Calculated properties

DFT-HSE06 gives monoclinic Th(SeO$_3$)$_2$ (P2$_1$/c, no. 14) a calculated band gap of 5.57 eV.
DFT-r2SCAN predicts that orthorhombic GdAg$_2$Au (Pmmn, no. 59) has a mass per unit volume of 11.65 g/cm3, a decomposition energy (negative if stable) of 37 meV per atom, a cohesive energy of 3.71 eV atom⁻¹ and an electronic density of states at the Fermi level N(E$_F$) of 0.40 per eV per atom.
DFT-r2SCAN predicts that tetragonal Tl$_2$Ba$_2$CuO$_6$ (I4/mmm, no. 139) has a shear modulus μ of 41 GPa and a Young's modulus E of 106 GPa.
r2SCAN+rVV10 gives Ca3BiAs (Pmmn) a formation enthalpy of -1.23 eV atom⁻¹.
r2SCAN+rVV10 gives 1T-ZrSe$_2$ (P$\bar{3}$m1, no. 164) a cell volume per atom of 25.7 Å³ per atom.
DFT-r2SCAN gives a (107)-oriented surface of orthorhombic La$_3$Pd$_4$Ga$_4$ (Immm, no. 71) a workfunction of 3.61 eV.
DFT-r2SCAN gives monoclinic Co$_2$Te$_3$O$_8$ (C2/c, no. 15) a mass per unit volume of 5.54 g/cm3, a decomposition energy (negative if stable) of 7 meV per atom and a cohesive energy of 4.13 eV atom⁻¹.
DFT-r2SCAN gives trigonal VMnSb$_2$ (P$\bar{3}$m1, no. 164) a cell volume per atom of 21.3 Å³ per atom.
the study of a defect (r2SCAN, against HSE06's band edges) gives the Zn interstitial ($\mathrm{Zn_{i}}$) in hexagonal BaSn$_3$O$_4$ (P$\bar{6}$2c, no. 190) a defect formation enthalpy at mid-gap E$_F$ under the growth conditions most favourable to the defect of 2.14 eV and a ΔE$_f$ of the interstitial (E$_F$ at mid-gap, μ of the pure element) of 1.67 eV.
DFT-r2SCAN predicts that the (001) surface of Sc4Ni3Si (Pmm2) (no spin) has a surface energy of 1.09 J/m2.
HSE06, as a correction to r2SCAN gives a (01$\bar{1}$1)-oriented surface of trigonal Ba$_4$Nb$_2$O$_9$ (P321, no. 150) (remark: from the mean of two faces 0.5 eV apart) an IP (HSE06, most stable facet) of 5.92 eV and a HSE06 electron affinity of 0.64 eV.
DFT-r2SCAN gives Hf3Zr6N (Cmc21) a shear modulus μ of 60 GPa and a Young's modulus E of 151 GPa.
r2SCANh gives monoclinic Ag$_8$SnGe$_3$Se$_4$S$_8$ (Cm, no. 8) a calculated band gap of 1.38 eV.
r2SCAN+rVV10 gives trigonal Bi$_2$SbSe$_3$ (P$\bar{3}$m1, no. 164) a calculated band gap of 0.00 eV.
RPBE predicts that a (111)-oriented surface of orthorhombic Pd$_2$Se (Pnma, no. 62) has a RPBE adsorption energy of O of 2.09 eV, a RPBE adsorption energy of C of 3.01 eV and a ΔE_C* − ΔE_O* (RPBE) of 0.924 eV.
r2SCAN+rVV10 gives tetragonal Lu$_5$Pd$_2$Bi (I4/mcm, no. 140) a cell volume per atom of 23.9 Å³ per atom.
DFT-r2SCAN gives MnFe3Al4 (P4/mmm) (no spin) a formation enthalpy of -0.01 eV atom⁻¹.
DFT-r2SCAN gives orthorhombic AgSbSe (Pnma, no. 62) (temperature: 300) a κ$_{ph}$ ∥ c (300 K, BTE, r2SCAN) of 0.76 W/mK.
DFT-r2SCAN predicts that a (10$\bar{1}$1)-oriented surface of hexagonal Ni$_2$SbTe (P$\bar{6}$m2, no. 187) has a DFT-r2SCAN H$_2$O adsorption energy of -0.15 eV, a DFT-r2SCAN NH$_3$ adsorption energy of -0.44 eV and a r2SCAN adsorption energy difference (H$_2$O minus NH$_3$) of 0.294 eV.
r2SCAN+rVV10 predicts that a (110)-oriented surface of tetragonal CuCr$_2$O$_4$ (I4$_1$/amd, no. 141) has a surface energy of 1.73 J/m2.
r2SCAN+rVV10 gives monoclinic Ag$_7$Ga$_5$ (C2/m, no. 12) an incompressibility of 96 GPa.
r2SCAN+rVV10 gives TcIn32Hg7Se24 (No. 1) a formation enthalpy of -0.39 eV atom⁻¹.
DFT-r2SCAN gives a neutral N monovacancy ($\mathrm{V_{N}}$) in orthorhombic ScTiN (Pnma, no. 62) (N-rich) an E$_f$ of 4.74 eV.
RPBE predicts that a (11$\bar{2}$1)-oriented surface of hexagonal TiNiGa (P$\bar{6}$2m, no. 189) has a CO adsorption energy (RPBE) of -1.70 eV.
HSE06+D3 predicts that monoclinic Na$_2$CdGe$_2$Se$_6$ (Cc, no. 9) has a calculated min. direct gap of 2.48 eV, a calculated band gap with SOC of 2.39 eV, a mass per unit volume of 4.52 g/cm3 and a decomposition energy (negative if stable) of 7 meV per atom.
DFT-r2SCAN predicts that a (104)-oriented surface of tetragonal ordered W$_{0.625}$Mo$_{0.375}$ (P4/mmm, no. 123) has a surface energy of 3.36 J/m2.
DFT-r2SCAN gives a (010)-oriented surface of orthorhombic Ba$_3$ZnAl$_4$ (Pmmn, no. 59) a surface energy of 0.52 J/m2.
r2SCAN+rVV10 gives orthorhombic AuGeTe (Pca2$_1$, no. 29) a magnetic moment per atom of 0.00 Bohr magnetons per atom.
r2SCAN+rVV10 gives rhombohedral Th$_3$AsN$_3$ (R3m, no. 160) a mass per unit volume of 9.95 g/cm3, a decomposition energy (negative if stable) of -6 meV per atom and a cohesive energy of 7.08 eV atom⁻¹.
G0W0@r2SCAN predicts that monoclinic CsDy$_5$S$_8$ (C2/m, no. 12) (start: r²SCAN) (remark: 4f levels left out) has a minimum direct gap from r²SCAN-based G₀W₀ of 3.83 eV and a minimum direct gap minus fundamental gap from G0W0 on top of r2SCAN of 0.13 eV.
r2SCAN+rVV10 predicts that Y3Pt2 (R-3) has a cell volume per atom of 24.1 Å³ per atom.
DFT-r2SCAN gives the P interstitial ($\mathrm{P_{i}}$) in WC-type NbN a binding energy for single-P insertion of -9.87 eV, a ΔV on adding one P atom of 16.5 Å^3 and a change in total magnetic moment of the cell on adding one P atom of 0.58 μB.